First-principles data

compound	space group	method	result
cubic ZrTiNb2	F-43m, no. 216	r2SCAN	crystal density 7.05 g/cm3; cohesive energy per atom 5.73 eV/atom; density of states at the Fermi energy 1.254 per eV per atom
tetragonal PrAuSb2	P4/nmm, no. 129	r²SCAN+rVV10	crystal density 9.46 g/cm3; decomposition energy ΔEd (compound minus competing phases) 35 meV per atom; density of states at the Fermi energy 0.26 per eV per atom